Computed values

According to vdW-DF3-opt1, the yttrium niobium nitride Y$_3$NbN$_4$ (Cmmm, orthorhombic) has a mean atomic volume of 13.1 Å^3/atom.
At the vdW-DF2 level, Ca2IrNi (R3m) shows a mean atomic volume of 28.3 Å^3/atom.
According to r2SCAN meta-GGA, B$_2$NP (Pmc2$_1$, orthorhombic) (-3.6% biaxial strain in the (100) plane) has a mean atomic volume of 8.2 Å^3/atom.
At the r2SCAN+D3(BJ) level, SnSTe (P6$_3$mc, hexagonal) shows a mean atomic volume of 27.1 Å^3/atom.
At the rVV10 level, lithium radium lead selenide (Li2RaPbSe4) (I-42m, No. 121) shows a mean atomic volume of 29.5 Å^3/atom.
According to PET-MAD-S 1.6 (machine-learned potential), TiTa$_2$Mo intermetallic (P4/mmm, tetragonal) has a mean atomic volume of 17.3 Å^3/atom.
According to HSE06+D3(BJ), zirconium(IV) sulfide (R-3m, rhombohedral) has a mean atomic volume of 21.6 Å^3/atom.
According to PET-OMat-S (machine-learned potential), AlIn2GaO6 (P-6m2) has a mean atomic volume of 11.6 Å^3/atom.
According to CAM-B3LYP, the cesium strontium zinc bromide Cs$_2$SrZnBr$_6$ (Fm-3m, cubic) has a mean atomic volume of 36.2 Å^3/atom.
According to DFT-LDA, the calcium niobium nitride Ca$_2$NbN$_3$ (C2/c, monoclinic) has a mean atomic volume of 14.7 Å^3/atom.
At the optB88-vdW level, MgCd2InPd6Si2 (R3m) shows a mean atomic volume of 16.8 Å^3/atom.
According to SevenNet-l3i5 (machine-learned potential), the lanthanum lutetium aluminum oxide La$_2$LuAlO$_6$ (R-3, rhombohedral) has a mean atomic volume of 12.9 Å^3/atom.